According to HSE06 on r2SCAN geometries, an O atom (neighbours Ga at 1.88 Å (which has 4 O), Zn at 1.99 Å (4 O), Zn at 2.00 Å (4 O), In at 2.48 Å (5 O); 2.78 Å from the defect) at an O vacancy (charge +1; the missing O was bonded to 2 In and 2 Zn; nearest metals Zn at 1.8 Å, In at 2.0 Å, Zn at 2.1 Å, In at 2.4 Å and Ga at 3.4 Å) in a-InGaZnO$_{4}$ model prepared by cooling at 270 K/ps (remark: a learned potential made the glass; it may ionize in a larger cell; this form is never the stable one in HSE06) has a local s spin magnetization inside the PAW sphere of 0.010 electrons and a p component of the local spin magnetization in the PAW sphere of 0.031 electrons.
According to r²SCAN, Ga$_{Si}$–H$_{i}$ in alpha-quartz SiO$_{2}$ (space group P3$_{2}$21) (net magnetization 0 μB (q = 0), 1 μB (q = -1)) (remark: it has rearranged away from the named sites; one charge is never the lowest (negative U)) has a ΔQ in the one-dimensional configuration coordinate diagram (0/-1) of 8.59 amu^½ Å and a ΔR$_{max}$ between charge states 0 and -1 of 0.86 Å.